GLLB-SC gives Hf2N2O3Zr (space group Cmcm, #63) a computed excess of the least direct gap over the band gap in GLLB-SC of 0.00 eV.
GLLB-SC predicts that O6SiZn4 (space group P2_1, #4) has a computed excess of the least direct gap over the band gap in GLLB-SC of 0.04 eV.
GLLB-SC gives H4PtSr (space group C2/c, #15) a computed excess of the least direct gap over the band gap in GLLB-SC of 0.30 eV.